DFT results

At the transition-state theory on optB88-vdW//r2SCAN+rVV10 level, the reaction O-H* + MoO2Cl2 → O-MoO2Cl* + HCl at a full inhibitor layer of bis(dimethylamino)dimethylsilane (bound by SiMe2(NMe2)2 + H* → SiC4H12N* + C2H7N; 1.7 per nm²), less one molecule per cell, on amorphous HfO$_2$ with 6.7×10¹⁴ OH/cm² (1.19 nm² cell, gas at 10 Pa) (remark: not checked against measurements; a lower path may exist; from a constrained structure, not a true saddle; includes a rearrangement of the surface; one patch of a glass that a learned potential made; the top may be a constrained point on the way into the layer; with estimated vibrations) shows an Arrhenius activation energy of the surface reaction starting from the adsorbed state at 400 °C of 0.83 eV, a base-10 logarithm of the unimolecular rate constant from the adsorbed state in s⁻¹ at 400 °C of 7.0, a log10(k_−1/s⁻¹) for the reverse step at 400 °C of 9.4 and a log10 of the reactive sticking probability at 400 °C of -0.3. According to transition-state theory on optB88-vdW//r2SCAN+rVV10, the reaction O-H* + CoCp(CO)2 → O-Co(CO)2* + CpH (CoCp(CO)2 = dicarbonyl(cyclopentadienyl)cobalt) on TiN(111), with a full layer of O in the places of the next N, and H on one O in three (0.93 nm² cell, gas at 10 Pa) (remark: r2SCAN+rVV10 missed its lab check on sticking probabilities; a structure isn't fully relaxed; an approximate top, which may be no true saddle; its electronic state is in doubt; the path was followed in a higher electronic state) has an Arrhenius activation energy of the surface reaction starting from the adsorbed state at 250 °C of 0.99 eV, a base-10 logarithm of the unimolecular rate constant from the adsorbed state in s⁻¹ at 250 °C of 4.6, a log10(k_−1/s⁻¹) for the reverse step at 250 °C of 11.0 and a log10 of the reactive sticking probability at 250 °C of -6.2. At the transition-state theory on optB88-vdW//r2SCAN+rVV10 level, the reaction Ru(EtCp)2 → C14H17Ru* + H* (by C-H scission, on the surface's metal atoms; Ru(EtCp)2 = bis(ethylcyclopentadienyl)ruthenium) at a full inhibitor layer of (dimethylamino)trimethylsilane (bound by SiMe3(NMe2) → SiC3H9* + C2H6N*; 1.1 per nm²), less one molecule per cell, on Ru(0001), with a quarter layer of O in hcp hollows (2×2) (1.76 nm² cell, gas at 10 Pa) (remark: not checked against measurements; with estimated vibrations) shows an Arrhenius activation energy of the surface reaction starting from the adsorbed state at 250 °C of 0.55 eV, a base-10 logarithm of the unimolecular rate constant from the adsorbed state in s⁻¹ at 250 °C of 7.8, a log10(k_−1/s⁻¹) for the reverse step at 250 °C of 10.5 and a log10 of the reactive sticking probability at 250 °C of 0.0. At the transition-state theory on rev-vdW-DF2//r2SCAN+rVV10 level, the reaction Ru(dmpd)2 → C14H21Ru* + H* (by C-H scission; Ru(dmpd)2 = bis(2,4-dimethylpentadienyl)ruthenium) on pristine Cu(111) (1.48 nm² cell, gas at 10 Pa) (remark: this method missed its lab check on sticking probabilities) shows an Arrhenius activation energy of the surface reaction starting from the adsorbed state at 250 °C of 1.12 eV, a base-10 logarithm of the unimolecular rate constant from the adsorbed state in s⁻¹ at 250 °C of 1.8, a log10(k_−1/s⁻¹) for the reverse step at 250 °C of 7.9 and a log10 of the reactive sticking probability at 250 °C of -7.8. At the transition-state theory on ωB97M-V//r2SCAN+rVV10 level, the reaction [C6H6O3P]* + Ru(tmm)(CO)3 → [C6H6O3P]Ru(tmm)(CO)2* + CO (Ru(tmm)(CO)3 = tricarbonyl(trimethylenemethane)ruthenium) at a full inhibitor layer of phenylphosphonic acid (bound by PhPO3H2 + OH* → PC6H6O3* + H2O; 3.4 per nm²), less one molecule per cell, on amorphous SiO$_2$ with 4.1×10¹⁴ OH/cm² (1.45 nm² cell, gas at 10 Pa) (remark: not checked against measurements; an unconfirmed saddle; one patch of a glass that a learned potential made; the slab has a lower form; with estimated vibrations) shows an Arrhenius activation energy of the surface reaction starting from the adsorbed state at 250 °C of 1.66 eV, a base-10 logarithm of the unimolecular rate constant from the adsorbed state in s⁻¹ at 250 °C of -2.8, a log10(k_−1/s⁻¹) for the reverse step at 250 °C of 6.6 and a log10 of the reactive sticking probability at 250 °C of -13.0. At the transition-state theory on r2SCAN+rVV10 level, the reaction [C6H6N]* + AlCl3 → Cl* + [C6H6N]AlCl2* at a full inhibitor layer of aniline (bound by aniline → C6H6N* + ½ H2; 2.7 per nm²) on pristine W(110) (1.48 nm² cell, gas at 10 Pa) (remark: not checked against measurements; with estimated vibrations) shows an Arrhenius activation energy of the surface reaction starting from the adsorbed state at 250 °C of 1.33 eV, a log10 of the attempt frequency for reaction from the adsorbed state in s⁻¹ at 250 °C of 13.1, a base-10 logarithm of the unimolecular rate constant from the adsorbed state in s⁻¹ at 250 °C of 0.3, a log10(k_−1/s⁻¹) for the reverse step at 250 °C of 3.1 and a log10 of the site-normalized forward reaction rate in s⁻¹ at 250 °C, treating the reaction as irreversible of 0.3.